Computed values

BiCoTeO6(10-10) surface (space group P-31c, no. 163), spin polarisation off
functional: r2SCAN
γ_surf: 1.10 J/m^2

NbHgZn6 (space group Fm-3m, no. 225)
functional: r2SCAN+rVV10
formation energy from the elements: 0.02 eV/atom

RaSn12Te13 (space group R-3)
functional: r2SCAN+rVV10
shear modulus: 24 GPa
Young's modulus E: 61 GPa

ordered Sn0.75Ge1.25O3 (space group R-3, no. 148)
functional: HSE06
theoretical smallest direct gap: 3.93 eV
theoretical band gap with SOC: 3.44 eV

YPt2Sn (space group P6_3/mmc, no. 194)
functional: r2SCAN
shear modulus: 54 GPa
Young's modulus E: 144 GPa

ZrMn3SnB (space group P6/mmm)
functional: r2SCAN
remark: the magnetic order is undecided
net spin moment: 0.00 Bohr magnetons per atom

Ta2Ir2GeSi (space group P-4m2, no. 115)
functional: HSE06
theoretical band gap: 1.44 eV

MoB2O6(010) surface (space group Pmn2_1, no. 31)
functional: r2SCAN+U
VBM depth below vacuum: 8.05 eV

BiOS (space group I4/mmm, no. 139)
functional: HSE06
theoretical smallest direct gap: 1.77 eV
theoretical band gap with SOC: 0.93 eV

ScB4(211) surface (space group P4/mbm, no. 127)
functional: r2SCAN
γ_surf: 1.91 J/m^2

HfNiAl(001) surface (space group Imma, no. 74), spin polarisation off
functional: r2SCAN
vacuum work function: 3.80 eV

NaZnF3 (space group Pnma), ion: F, by: vacancy, directions: 3
functional: HSE06 (on a learned potential's structures, which DFT didn't relax again where its forces were small, with any size correction from that potential's own relaxations, and in HSE06's lattice)
activation energy for fluorine migration in all three dimensions by the vacancy mechanism, calculated with HSE06: 0.28 eV